CuCr2Te4 [I41/amd], Bi substituting for Cu, 1 in 4
functional: DFT (r2SCAN)
unit-cell edge length a: 8.086 Å
lattice constant c: 11.44 Å
mean dopant-site bond length (CN = 4): 2.923 Å
relative change in volume per atom: 6.303 %

(001) Cu$_{2}$MnRb$_{2}$Te$_{4}$ surface [C2/m], t$_{film}$ = 9.6 Å
functional: hybrid DFT (HSE06)
remark: doubtful: this k-mesh is coarse for a metal
E$_{vac}$ − E$_{F}$: 4.38 eV

(101) Au$_{4}$Sr$_{5}$Ge surface [P4/mmm], t$_{film}$ = 11.0 Å
functional: mTASK
E$_{vac}$ − E$_{F}$: 2.55 eV

(100) Be$_{2}$SrN$_{2}$ surface [I4/mcm], t$_{film}$ = 11.2 Å
functional: SG4
IP: 4.73 eV

(110) La$_{4}$Mg$_{5}$Ca surface [P4/mmm], t$_{film}$ = 11.1 Å
functional: DFT (r2SCAN)
avg. NN distance r$_{NN}$: 3.364 Å
slab thickness between the outermost nuclei: 8.759 Å
separation of the closest pair of atoms: 3.299 Å

(11$\bar{2}$0) Zr$_{2}$MgN surface [R3m], t$_{film}$ = 4.9 Å
functional: hybrid DFT (HSE06)
calculated band gap E$_{g}$: 0.00 eV

(010) Bi$_{2}$ZnO$_{4}$ surface [C2/m], t$_{film}$ = 5.1 Å
functional: DFT (r2SCAN)
surface energy per unit area: 0.75 J m⁻²

(110) Pt$_{4}$V surface [I4/m], t$_{film}$ = 4.3 Å
functional: DFT (PBEsol)
surface energy per unit area: 2.60 J m⁻²

Ag3Al [C2/m]
functional: DFT (LDA)
electronic DOS in a window of about ±0.4 eV centered on the Fermi energy: 0.281 states/eV per atom

tetragonal PdS, magnesium-on-palladium substitution (site 2 of 3), on 1 of 16 sublattice sites
functional: PBE0
calculated largest energy gap near the Fermi level: 1.694 eV
calculated energy separation between the highest filled and lowest empty states: 1.694 eV
lab value: undoped PdS (P42/m): band gap 1.6 eV

(100) CdPb$_{4}$S$_{3}$Se$_{2}$ surface [I4mm], t$_{film}$ = 4.2 Å
functional: TASK
conduction band minimum below the vacuum level: 2.40 eV

ZnNi$_{2}$IrSc$_{4}$ [R$\bar{3}$m], neutral zinc-site vacancy, 32-site supercell
functional: DFT (r2SCAN)
mean outward relaxation of the nearest neighbours around the defect: -0.072 Å
largest displacement of a host atom: 0.087 Å

SrGeF$_{6}$ [Fm$\bar{3}$m]
functional: r2SCAN+rVV10
ΔE$_{f}$: -3.32 eV atom⁻¹

Zr2Ta3Ge4 [P21/c], (010) surface, 10.4 Å film
functional: DFT (r2SCAN)
E$_{vac}$ − E$_{F}$: 3.62 eV

(100) Ni$_{2}$Co$_{5}$Fe surface [I4/mmm], t$_{film}$ = 5.2 Å
functional: DFT (PBEsol)
electronic DOS in a window of about ±0.2 eV centered on the Fermi energy: 1.419 states/eV per atom
spin polarisation near the Fermi level: -75.54 %
largest atomic spin magnetic moment: 2.900 μB

Cr$_{2}$MnAg$_{2}$S$_{6}$ [C2/m]
functional: r2SCAN+rVV10
remark: doubtful: it includes the strain energy of another functional's geometry
ΔE$_{f}$: -0.79 eV atom⁻¹